Computed values

1. LaCo2Ga [R-3m]: AM05 computed band gap 0.00 eV
2. indium gallium aluminum arsenide (In₂Ga₂Al₃As₇) [R3m], using the In₂Ga₂Al₃P₇ cell parameters: r²SCAN computed band gap 1.02 eV
3. TaTiMn intermetallic [Imma]: GGA-PBEsol (remark: doubtful: it relaxed to a cell whose proportions differ from the given one's by over 8%) bulk modulus 208 GPa
4. MnFeInGa intermetallic [Pmmm], (010)-plane biaxial strain: -3%: PBEsol+DMFT largest lasting moment of a d shell in the paramagnet 3.167 μB, largest instantaneous moment of a d shell 3.398 μB
5. cadmium mercury zinc sulfide (CdHgZn₂S₄) [Cm], under 4 GPa pressure: HSE06 lattice constant a 14.49 Å, lattice constant b 3.908 Å, lattice constant c 6.840 Å, density 5.519 g/cm³, mean distance to the nearest neighbour 2.361 Å, shortest distance from Hg to its first shell of neighbours 2.493 Å
6. In₂GaBSb₂As₂ [Pmm2]: GGA-PBEsol elastic Debye temperature 250.3 K
7. WRe₂S₅Te [P3m1], using the WTa₂S₅Te cell parameters: rVV10 lowest optical phonon at the zone centre (negative if imaginary) 16.11 cm⁻¹
8. Ta₆Ni₃Pt intermetallic [Amm2]: r²SCAN density of states within about 0.4 eV of the Fermi level 0.749 states/eV per atom, highest zone-centre vibration of the computed cell 211.8 cm⁻¹, energy of mixing from Ta3Ni2 and Ta3Pt2 in the I4/mmm structure 0.952 meV/atom
9. Au₂Tl₂I₃Br₅ [P1], (001)-plane biaxial strain: +3%, cell clamped out of plane: r²SCAN+rVV10 mean distance to the nearest neighbour 2.668 Å, shortest distance from Tl to its first shell of neighbours 3.407 Å, longest distance from Tl to its first shell of neighbours 4.325 Å
10. HfZrPtTe5S [Cm]: rVV10 volume 29.0 Å³/atom
11. orthorhombic InS [Pnnm]: GGA-PBEsol elastic Debye temperature 226.1 K
12. Cd₃Hg₃S₂Se₄ [P1]: MACE-MPA-0 (machine-learned potential) shear modulus (Hill average) 13.09 GPa, Young's modulus (Hill average) 35.52 GPa, highest zone-centre vibration of the computed cell 243.4 cm⁻¹, energy of mixing from Cd3SSe2 and Hg3SSe2 in the Cc structure -0.818 meV/atom, Poisson's ratio (Hill average) 0.357, longitudinal speed of sound in a polycrystal 3.075 km/s
13. SrPtAuIn intermetallic [R3m]: r²SCAN+SOC energy of formation -0.70 eV/atom
14. Sc4In2YN7 [R3m]: r²SCAN+D3(BJ)-ATM volume 12.1 Å³/atom
15. Rb2LuScS4 [P-3m1]: PET-MAD-S 1.6 (machine-learned potential) shear modulus (Hill average) 28.89 GPa, Young's modulus (Hill average) 72.56 GPa, elastic constant C11 90.47 GPa, elastic constant C12 32.65 GPa, elastic constant C13 25.55 GPa, elastic constant C33 97.29 GPa
16. barium strontium tantalum oxide (Ba₃SrTa₂O₉) [P-3m1]: PET-OMat-S (machine-learned potential) (remark: without LO-TO splitting) top optical phonon 806 cm-1